First-principles data

We ran HSE06 on a Hf-for-Al substitution neighboring an Y-for-Al substitution in AlN (charge 0, spin 1/2, about C1 symmetry, nucleus: Y with 5 N at 2.16 to 2.99 Å, part of the defect, 3.1 Å from the atom with the most spin) (remark: hardly checked against measurements for such a metal; the isotropic part lacks core polarization) and found that its ⁸⁹Y Fermi contact coupling a_iso is -25.0 MHz and its A_dip(⁸⁹Y) (A∥ = A_iso + 2A_dip) is -11.0 MHz.